Compound, Space group, Case, Method, Remark, Result
2H-AlN, -, "defect pair of Zr at the Al position and S at the N position, charge -1, spin 1/2, about C1 symmetry, nucleus: Zr with 4 N at 2.13 to 2.50 Å and 1 S at 2.42 Å, part of the defect and with the most spin", HSE06, the ground state is unsure, spin density integrated over the atom's Voronoi cell 0.487 electrons; PAW-sphere s spin population of the atom 0.027 electrons; Np↑ − Np↓ in the atom's PAW sphere -0.003 electrons; d-orbital spin population in the atom's PAW sphere 0.319 electrons; atomic f spin population ρf (PAW sphere) 0.001 electrons
non-crystalline In-Ga oxide of metal composition In:Ga = 1:5, -, "O atom (bonded to 1 In and 2 Ga; 2.98 Å from the defect) at an O vacancy (charge +2; the missing O was bonded to 1 In and 2 Ga; nearest metals Ga at 2.5 Å, In at 2.7 Å, In at 3.4 Å, Ga at 3.6 Å and Ga at 3.7 Å)", r2SCAN, "not checked against measurements; a learned potential made the glass; includes a lasting rearrangement of the glass; without the cell's charged background, about 0.2 eV higher per unit of positive charge; with the core hole its sign may differ", "initial-state O 1s core-level shift (CLS) from the mean O binding energy in the defect-free film 0.07 eV; ΔEB(O 1s, initial state) with respect to the same site in the defect-free cell -0.12 eV"
"aqueous conversion of [TeO(C2HO4)2(OH)3]⁻ (octahedral, singlet, ligand bound by 2 carboxyl O, protonated at carboxyl O ×2) to [Te(C2O4)2(OH)3]⁻ (octahedral, singlet, ligand bound by 3 carboxyl O)", -, "balanced by liquid water; ligand, in any protonation state: oxalate", ωB97M-V/SMD//B3LYP-D4 with no outer waters, not checked against measurements, ΔG° at 25 °C 2.3 kJ/mol
cleavage of the Ga–P bond by H3PO4 in water for the Ga(OH)2(H2O)-PH2 cluster model of GaP, -, "plus 2 explicit H2O, etchant conc. 1 M, route beginning with attachment of the incoming group to the metal", ωB97M-V/C-PCM//B3LYP-D4, "this method missed its lab check; the metal has fewer neighbors than in many solids, so may react far more easily than its film; the metal may hold too few waters; ωB97M-V's barriers on metals are below measured ones", activation free energy at 25 °C (largest rise from the reactants or any earlier minimum) 67.2 kJ/mol; log10 of the pseudo-first-order Eyring rate constant per bond in s⁻¹ at 25 °C and 1 mol/L etchant 1.0
monoclinic ZrO2, -, "vanadium at the Zr position, charge -1, spin 1, about C1 symmetry, nucleus: O with 2 Zr at 2.03 to 2.05 Å and 1 V at 2.05 Å, 2.05 Å from the atom with the most spin", DD-PBE0 on HSE06 geometries, -, isotropic ¹⁷O hyperfine constant A_iso 0.64 MHz; anisotropic ¹⁷O hyperfine coupling constant b (A∥ = a + 2b) 1.01 MHz; spin density integrated over the atom's Voronoi cell 0.007 electrons
Ga7AlAs8, F-43m, "Ru in an interstitial position, ordered phase of the alloy", r²SCAN with HSE06 band edges, "a lower state may be missing; spin-orbit coupling matters here, and is left out; less sure for a partly filled d or f shell; a charge may not be stable", (2+/+) thermodynamic transition level above the valence band edge 0.28 eV; (2+/+) thermodynamic transition level below the conduction band edge 1.21 eV
amorphous 1:3:6 indium-gallium-zinc oxide, -, H on metal at an O vacancy holding one H (charge -1; with two electrons trapped on metals), HSE06 on r²SCAN geometries, "such values missed their lab check, which had only other elements; a learned potential made the glass; some sites may ionize in a larger cell; some sites aren't minima in HSE06; some sites include a lasting rearrangement of the glass; most sites are probably less stable than at charge +1", average of abs(C_Q) for hydrogen-2 over the 6 sites where it is bound to 1 In and 1 Zn 0.067 MHz; mean abs(C_Q) of ²H over 11 sites coordinated by 2 Zn 0.063 MHz
NbB2, P6/mmm, Al at the B position, optB86b-vdW on r²SCAN geometries, not checked against measurements, "Al impurity formation energy, referenced to bulk Al and bulk B 3.65 eV"
single interstitial Ni atom in a-Ga2O3, -, "in charge state +3, EF = (E_VBM + E_CBM)/2, averaged over the most favourable site per cell", PBEsol on r²SCAN geometries, not checked against measurements; a learned potential made the glass, solution energy referenced to bulk Ni 0.36 eV; E_sol vs. isolated Ni atom -5.10 eV
zirconium-doped wurtzite ZnO (4.17% of the cation sites) with 4.17% compensating cation vacancies, -, "cell relaxed to zero stress, single Zn44Zr2O48 SQS, all units switched together via the layered hexagonal phase", r²SCAN+rVV10, not checked against measurements, "energy barrier to polarisation reversal, ΔEb 74.5 meV per formula unit; ΔE(reversed − initial), same dopant site occupancy 17.1 meV per formula unit; c-axis spontaneous polarization, half the polarization change on switching 76.9 μC/cm²"
Ir, Fm-3m, "Mo randomly substituted for Ir, concentration of 12.0 per 100 host sites", r²SCAN on PBEsol geometries, -, estimated relative weight of Ir states in the Fermi-level PDOS 88 %; estimated relative weight of Mo states in the Fermi-level PDOS 12 %
"h-BN-like Zn0.67Mg0.33O with 4.17% Hf and 4.17% compensating vacancies on the cation sublattice, constrained to be planar", -, "cell and ions relaxed to zero stress, single Zn28Mg16Hf2O48 SQS cell", r2SCAN, not checked against measurements, unit-cell parameter a 3.456 Å; unit-cell parameter c 4.384 Å